DFT results

[rev-vdW-DF2] SiH2N(C(CH3)(NCH3))(CH3) adsorbed on Ru/Si-terminated CsCl-type RuSi(110): net Bader charge on the adsorbate = -0.09 e, work function change on adsorption (one adsorbate per 0.97 nm²) = -1.73 eV, highest harmonic wavenumber of the adsorbate = 3096 cm-1
[B3LYP-D4/C-PCM] H₃PO₄-assisted hydrolysis of the Si–H bond of the silicon cluster model SiH(SiH₃)₂-H in aqueous solution, 3 additional explicit water molecules, 1 M etchant, direct pathway without adduct formation (remark: this method missed its lab check): Gibbs energy rise at 25 °C (between the two points that set ωB97M-V's barrier) = 134.6 kJ/mol
[ωB97X-D3(BJ)] gaseous InH3, name: indium trihydride: Hirshfeld charge on the In atom = 0.45 e, Hirshfeld charge on each H atom = -0.15 e
[r²SCAN molecular dynamics] clean (110) surface of copper, recoil ejection of Cu from the surface, kick along the outward normal to the Cu atom, which has 11 Cu-Cu bonds to the surface and lies 1.14 Å below the highest atom, 0.72 nm² cell at 0 K, one trajectory after a recoil of 5.978 eV: gain in potential energy (at 98.04 fs) = 3.48 eV, gain in potential energy (at 120.01 fs) = 4.26 eV, gain in potential energy (at 147.49 fs) = 4.91 eV, gain in potential energy (at 175.93 fs) = 5.12 eV, gain in potential energy (at 217.78 fs) = 5.21 eV
[r²SCAN ΔSCF on HSE06 geometries] HfO₂/SiO₂/Si(110), mean line of the regular O atoms inside the amorphous SiO2 on the channel's lower face in a stack (remark: one small model of the interface; includes this model's interface dipole): core-level O 1s binding-energy shift (relative to the mean line inside the amorphous SiO2 on the channel's upper face) = -0.11 eV
[rev-vdW-DF2//r²SCAN+rVV10] amorphous InGaZnO₄ with 6.9 OH/nm², tetrakis(dimethylamido)hafnium adsorbed on a full inhibitor layer of (dimethylamino)trimethylsilane (bound by SiMe3(NMe2) + H* → SiC3H9* + C2H7N; 3.4 per nm²), less one molecule per cell,, surface cell area 1.16 nm² (remark: not checked against measurements; one patch of a glass that a learned potential made; the slab has a lower form): molecular adsorption energy (negative if bound) = -0.69 eV
[ωB97X-D3(BJ)] gaseous GaMe(NH2)2⁺, doublet, cation of: diamido(methyl)gallium: lowest Hirshfeld spin population on one amido ligand = 0.06, highest Hirshfeld spin population on one amido ligand = 0.92
[r²SCAN+rVV10] amorphous Ta₂O₅ with 4.7 OH/nm², inhibitor layer of acetylacetone (enol) (bound by Hacac + OH* → C5H7O2* + H2O), supercell area 1.27 nm², surface density 0.8 molecules per nm² (remark: one patch of a glass that a learned potential made; the slab has a lower form): highest occupied level of the slab (relative to vacuum) = -6.25 eV, lowest unoccupied level of the slab (relative to vacuum) = -2.89 eV